Simulation summary

Formula; Space group; System; Theory; Seebeck coefficient without doping at 300 K [μV/K]
Bi2PoTe2; C2/m; temperature: 300; a constant relaxation time in r2SCAN with spin-orbit coupling; 115